Calculated properties

Calculations on SiH(NMe2)3 adsorbed on bare anatase TiO2(101) (non-dissociative adsorption, θ = 0.86 nm⁻²) with RPBE-D3//r2SCAN+rVV10 (remark: not checked against measurements; at best metastable, as a reacted form is lower in r2SCAN+rVV10) yield an adsorption energy (negative if bound) of -1.36 eV.